Formula; Symmetry; Case; Functional; Remark; Result
rhodium silicide (Rh2Si); Pnma, #62; (102) surface, outer planes as cut: Rh/Si/Si2/Si at depths of 0.0/0.2/0.4/0.6 Å, axes: 5.5 × 3.9 × 7.4 Å; r2SCAN+rVV10//rev-vdW-DF2; not checked against measurements; surface energy per unit area (at mid-range chemical potentials) 2.49 J m-2
amorphous oxide of In and Ga in the atomic ratio 1:1; -; "O atom (bonded to 1 In and 2 Ga; to 2 In and 1 Ga without the defect; 3.58 Å from the defect) at an O vacancy holding one H (charge -1; as H on metal; the missing O was bonded to 1 In and 2 Ga; nearest metals In at 1.5 Å, Ga at 1.7 Å, Ga at 2.7 Å, Ga at 3.5 Å and In at 3.7 Å)"; DFT-r2SCAN; "not checked against measurements; a learned potential made the glass; metals trap two of the electrons, and in HSE06 such forms are almost never as stable as charge +1; without the cell's charged background, about 0.2 eV higher per unit of positive charge; with the core hole its sign may differ"; "initial-state chemical shift of the O 1s binding energy from its mean in the defect-free film -0.12 eV; defect-induced initial-state shift in the O 1s binding energy of the same atom 0.44 eV"
zinc-blende SiGe; F-43m; W on Si's site, an ordered alloy, net spin 2 μB at charge 0 and 1 μB at charge -1; HISS; "the same atoms are lower as another defect; the spin is unsure"; "ΔQ (0/-1) 0.80 amu^½ Å; largest atomic displacement between the 0 and -1 charge states 0.03 Å"
gaseous AlEt⁺; -; doublet, cation of: ethylaluminium; ωB97X-D3(BJ); -; aluminum–carbon distance (centre to ligand) 2.033 Å
am-InGaZnO4; -; "O atom (neighbours Zn at 2.02 Å (which has 4 O), In at 2.10 Å (5 O), In at 2.14 Å (4 O), In at 2.21 Å (5 O); 2.66 Å from the defect) at an O vacancy (charge +1; the missing O was bonded to 3 In; nearest metals In at 1.9 Å, In at 2.0 Å, In at 2.2 Å, Zn at 3.1 Å and In at 3.2 Å)"; LAK on r2SCAN geometries; "not checked against measurements; a learned potential made the glass; it may ionize in a larger cell; this form is never the stable one in HSE06"; "Fermi contact coupling A_iso of ¹⁷O -86.0 MHz; principal ¹⁷O HFCC (smallest in magnitude) -72.0 MHz; ¹⁷O hyperfine principal value (intermediate in magnitude) -72.0 MHz; oxygen-17 principal hyperfine parameter A of largest magnitude -113 MHz"
reaction of adsorbed AlF with adsorbed H to form adsorbed Al and adsorbed HF on Mo(111); -; -; harmonic transition-state theory on optB88-vdW//rev-vdW-DF2; the same calculation in rev-vdW-DF2 missed its lab check on barriers; "200 °C forward rate constant per site at unit coverages, log10(k/s⁻¹) -9.4; 300 °C forward rate constant per site at unit coverages, log10(k/s⁻¹) -5.4; 400 °C forward rate constant per site at unit coverages, log10(k/s⁻¹) -2.6; log10 of the reverse rate constant in s⁻¹ at 300 °C, per site at unit coverages 10.0"
Ni2Si; Pnma; 0.2 at.% excess Si; r2SCAN + transition-state theory with r2SCAN vibrations; "this method missed its lab check on diffusion in compounds; a lower path may exist"; "E_a of the net-transport (non-tracer) diffusivity of Ni along a at 300 °C 1.38 eV; log10 D_Ni (cm²/s) at 100 °C, ∥ a, net transport, not tracer -22.7; log10 D_Ni (cm²/s) at 300 °C, ∥ a, net transport, not tracer -16.1; log10 D_Ni (cm²/s) at 400 °C, ∥ a, net transport, not tracer -14.3; D_0 of Ni along the a axis for net transport (not tracer diffusion) 0.0001 cm²/s; a-axis diffusion activation volume of Ni for net transport, not tracer diffusion 0.47 atomic volumes"
gaseous Si(SiCl3)(NMe2)3; -; -; PBE0-D3(BJ); -; "molecular dipole 3.87 D; E(HOMO) -6.21 eV; computed HOMO/LUMO gap, ΔE_H-L 5.82 eV; zero-point vibrational energy 670.8 kJ/mol; absolute entropy at 298 K (standard state) 632 J/(mol K); harmonic frequency of the strongest IR band 2994 cm^-1"
F in place of one Co atom in the top plane of the ferromagnetic Co(0001) surface; -; F relaxes off the site; RPBE on rescaled rev-vdW-DF2 geometries; the same calculation in rev-vdW-DF2 missed its lab check on pure metals; "substitutional defect formation energy E_f (F source: gaseous HF − ½ H2, Co sink: ferromagnetic solid Co) 0.59 eV; ΔE_seg (this site minus the equivalent site at 4.0 Å depth) -2.83 eV"
AlN in non-crystalline form; -; reaction Al-N + H2 → Al-H + H-N of one molecule with one Al-N bond, one typical reaction site, bond length 1.9 Å, first shell of the attacked Al: 4 N, of the leaving N: 4 Al at 112°, 116° and 121° to the bond; r2SCAN on r2SCAN+rVV10 geometries; "the same calculation in r2SCAN+rVV10 missed its lab check on reaction energies; a learned potential made the glass; other bonds change too; the search is unsure in glasses with a metal; the attacked bond doesn't fully break"; reaction energy ΔE referenced to the isolated molecule and the bare glass, negative if favorable 0.81 eV
*CH3CCC(CH3)O → *CH3CCCCH3 + *O on the Al/Ni-terminated NiAl(110) facet; -; -; harmonic transition-state theory on RPBE//rev-vdW-DF2; -; "log10 of the forward rate constant in s⁻¹ at 200 °C 1.4; log10 of the forward rate constant in s⁻¹ at 300 °C 3.4; log10 of the forward rate constant in s⁻¹ at 400 °C 4.8; log10 of the reverse rate constant in s⁻¹ at 300 °C, per site at unit coverages 2.8; log10 of the reactive sticking coefficient at 300 °C -5.7"
single gas-phase pair of neutral Sr and Re atoms; -; lowest state found, E(AB) − E(A) − E(B); scalar-relativistic PBE0; not checked against measurements; "interatomic potential energy U(r) at r = 0.35 Å 9640.0 eV; interatomic potential energy U(r) at r = 0.4 Å 6623.6 eV; interatomic potential energy U(r) at r = 0.45 Å 4663.6 eV; interatomic potential energy U(r) at r = 0.5 Å 3309.3 eV; interatomic potential energy U(r) at r = 0.6 Å 1740.2 eV; interatomic potential energy U(r) at r = 0.7 Å 993.1 eV"
clean Ru(0001) surface; -; "C atom (in CO; bonded to O, and to 3 Ru of the surface) of the adsorbed product of the step Ru(dmbd)(CO)3 → Ru(dmbd)(CO)2* + CO* (dmbd = 2,3-dimethylbutadiene), surface coverage 0.99 nm⁻²"; r2SCAN+rVV10; the product may have lower forms; "d(C–O) 1.20 Å; shortest C–Ru bond length to the surface 2.04 Å; longest adsorbate–surface C–Ru bond 2.17 Å; vertical distance above the highest heavy atom of the adsorbate-free surface 1.5 Å"
gas-phase reaction NbCl5(NCMe) → NbCl5 + MeCN; -; NCMe: acetonitrile; ωB97M(2)//PBE0-D3(BJ); not checked against measurements; enthalpy of bond dissociation at 298 K 73.4 kJ/mol
missing oxygen atom in amorphous In-Ga-Zn oxide with In, Ga and Zn in the atomic ratio 5:1:3; -; simulation cell of 168 atoms, sample ID 2; HISS + transition-state theory with r2SCAN prefactors; "a learned potential made the glass; not checked against measurements; the highest saddle's energy is only estimated; corrected for the glass's own relaxation"; "log₁₀ D_q (cm² s⁻¹), q = +2, at 100 °C -19.4; log₁₀ D_q (cm² s⁻¹), q = +2, at 200 °C -15.6; log₁₀ D_q (cm² s⁻¹), q = +2, at 300 °C -13.1; log₁₀ D_q (cm² s⁻¹), q = +2, at 400 °C -11.5"
the reaction cyclo[CH(SiCl)CHCHCHCH]* → (Cp)* + SiCl* on Si-terminated TiSi(210) (axes b < c < a); -; -; harmonic transition-state theory on optB88-vdW//rev-vdW-DF2; "the same calculation in rev-vdW-DF2 missed its lab check on barriers; the saddle has no imaginary mode on a rigid slab"; "log10 of the forward rate constant in s⁻¹ at 200 °C 7.2; log10 of the forward rate constant in s⁻¹ at 300 °C 8.0; log10 of the forward rate constant in s⁻¹ at 400 °C 8.6; log10 of the reverse rate constant in s⁻¹ at 300 °C, per site at unit coverages 6.5"
single Al atom on S-deficient freestanding monolayer 1H-TaS2, one S atom removed from the top surface; -; -; rev-vdW-DF2; the same calculation in r2SCAN+rVV10 missed its lab check; "E_bind at the most favourable binding site, free-atom reference, positive when bound 3.28 eV; transition-state energy for penetration relative to the free atom -0.29 eV; energy at the most stable site relative to bulk Al 0.06 eV; E_TS for penetration vs. bulk Al 3.05 eV; energy of the most strongly bound site measured from the adatom state on the pristine sheet 0.15 eV; energy of the penetration transition state referenced to the adatom on the pristine sheet 3.14 eV"
SiHMe3 adsorbed on fluorinated monoclinic HfO2(001), with 7.6 bridging F per nm²; -; undissociated, 0.95 molecules/nm²; r2SCAN+rVV10; "one of several forms of this termination; the surface is metastable, as it has a lower form"; "energy cost of deforming the surface to its adsorbed geometry 0.10 eV; deformation energy of the adsorbate 0.06 eV; interaction energy of adsorbate and substrate frozen in their adsorbed geometries -1.02 eV; nonlocal correlation contribution to the adsorption energy (dispersion) -0.34 eV"
isolated slab of 6 cation layers cleaved from bulk brookite TiO2 parallel to (100); -; lattice allowed to relax in the film plane, areas evaluated as cut, nothing adsorbed, axes of the 9.2 × 5.4 × 5.1 Å cell; HSE06 on r2SCAN+rVV10 geometries; "this method missed its lab check; the k-mesh can miss a band edge"; ionization energy from the bulk VBM averaged over both surfaces 8.87 eV
reaction SiCl2(OH)⁺(g) → SiCl2⁺(g) + OH(g); -; -; ωB97M-V//ωB97X-D3(BJ); not checked against measurements; dissociation energy (T = 0 K) 5.62 eV
CuAl2; I4/mcm; interstitial N, θ phase structure, 96-site supercell; DFT-r2SCAN; -; "minimum N-Al distance 1.89 Å; nearest-neighbour coordination of nitrogen 4; trace of the relaxation volume tensor 6.1 Å3; minimum principal value of the elastic dipole tensor P_ij 0.7 eV; intermediate eigenvalue of the elastic dipole tensor 6.4 eV; maximum principal value of the elastic dipole P_ij 6.4 eV"
dissociation of gaseous AlH2(OSiH3)⁻ into AlH2⁻ and SiH3O; -; -; ωB97M-V//ωB97X-D3(BJ); not checked against measurements; dissociation energy (T = 0 K) 4.97 eV
β-Si3N4(0001) slab capped with 6.0 NH2/nm² and 6.0 NH/nm²; -; "etch step (*N)2SnF2 + H2O(g) → (*N)SnF2(OH) + *NH (H2O breaking the Sn-N back bond; once the site has reacted with 1 HF; Sn in place of the reacting Si atom; the site also has a dative bond to *NH2), in-plane cell area of 1.50 nm²"; r2SCAN+rVV10; -; "Sn–O distance of the newly created bond at the product geometry 1.97 Å; N–H distance of the newly created bond at the product geometry 1.02 Å"
c-elemental silicon; -; Li_i–Ge_Si, charge +1, atom: Ge with 4 Si at 2.38 to 2.44 Å and 1 Li at 2.44 Å, part of the defect; PBEsol ΔSCF on r2SCAN geometries; "such values missed their lab check; one k-point can split like atoms by about 0.3 eV"; Ge 2p core-level shift with respect to Ge_Si in the 0 charge state 0.47 eV
bare RuAl(110); -; Al atom (bonded to O and 2 C, and to 2 Ru of the surface) of intact adsorbed AlMe2(OiPr), coverage 1.00 per nm²; PBEsol ΔSCF on r2SCAN+rVV10 geometries; "not checked against measurements; at best metastable, as a reacted form is lower"; core-level Al 2p3/2 binding-energy shift (relative to Al bonded to O and 2 C in gaseous AlMe2(OiPr), after adding the adsorbate-free surface's work function) -1.90 eV
polar orthorhombic ZrO2 (space group 29) with cation-site Ba at 3.12% and compensating O vacancies on 1.56% of the O sublattice; -; epitaxial constraint: polar phase (001), biaxial strain 0%, orientation of lowest energy for this phase, 1 SQS, Zr31BaO63; DFT-PBEsol; not checked against measurements; "smallest of the three pseudocubic lattice parameters 5.052 Å; intermediate pseudocubic lattice parameter 5.098 Å; largest of the three pseudocubic cell lengths 5.276 Å"
amorphous 3:1:2 indium-gallium-zinc oxide; -; In atom (bonded to 6 O at 2.07 to 2.36 Å), defect-free quenched configuration #4; DFT-r2SCAN; "such values missed their lab check, which had only other elements; a learned potential made the glass"; "indium-115 quadrupolar coupling C_Q -214 MHz; electric-field-gradient (EFG) asymmetry η 0.68"
O vacancy with 2 Al in place of Hf and Zr beside it near the interface of orthorhombic Hf0.5Zr0.5O2(100) on amorphous SiO2; -; located 0.3 Å inside the orthorhombic Hf0.5Zr0.5O2 layer from interface 1; DFT-HSE06; "one site in one model; a hybrid's energy for a metal is a doubtful reference; not checked against measurements"; passivation reaction energy (negative if exothermic) exchanging atoms with fcc Al, hcp Hf and hcp Zr (Fermi level at mid-gap of orthorhombic Hf0.5Zr0.5O2) 4.53 eV
reaction CaF2(g) + e⁻ → CaF⁺(g) + F(g) + 2e⁻; -; -; PBE0-D3(BJ)//ωB97X-D3(BJ); not checked against measurements; 0 K thermochemical threshold energy 11.66 eV
elemental rhodium; Fm-3m, #225; V_Rh–W_Rh, in the lowest-energy configuration along its migration path; DFT-PBEsol; "a rival form or path lies close; this method missed its lab check"; "algebraically smallest eigenvalue of P_ij, the elastic dipole tensor (positive if the crystal expands) -5.3 eV; median of the three elastic dipole tensor eigenvalues (positive when the crystal tends to expand) -5.3 eV; largest eigenvalue of the defect force-dipole tensor (positive when the defect expands the lattice) -5.1 eV"
the gas-phase dissociation CO(OH)2 → C(OH)2 + O; -; parent molecule: carbonic acid; PBE0-D3(BJ)//ωB97X-D3(BJ); not checked against measurements; bond dissociation energy at 0 K 6.81 eV
titanium disilicide; Fddd, #70; diffusion of interstitial helium, a < b < c, along [001], the fastest diffusion direction; r2SCAN+rVV10 + harmonic transition-state theory on rescaled r2SCAN geometries and vibrations; "not checked against measurements; most of the impurity would be trapped at vacancies, so a measured diffusivity would be lower"; "log10 diffusivity (m²/s, T = 100 °C) -9.8; log10 diffusivity (m²/s, T = 400 °C) -8.3; log10 diffusivity (m²/s, T = 800 °C) -7.5; diffusion E_a (local Arrhenius slope, 400 °C) 0.26 eV; log10 D_0 (D_0 in m²/s, T = 400 °C) -6.3"